Calculated properties

clean GaAs(001)(2×4)-β2, reaction AsH3(g) → AsH2* + H* (dissociative adsorption; AsH2 goes to the Ga atom and H to the As atom) at a threefold atom at the trench's edge and the dimer atom that it bears (bare Ga and bare As), A = 2.55 nm² per surface cell by r2SCAN+rVV10 => r(As-Ga), bond formed, in the product geometry 2.43 Å, r(H-As), bond formed, in the product geometry 1.51 Å
clean (10-10) face of GaN, reaction AsH3(g) → AsH2* + H* (dissociative adsorption; AsH2 goes to the Ga atom and H to the N atom) at two bonded surface atoms (bare Ga and bare N), A = 1.32 nm² per surface cell by r2SCAN+rVV10 => r(As-Ga), bond formed, in the product geometry 2.42 Å, r(H-N), bond formed, in the product geometry 1.02 Å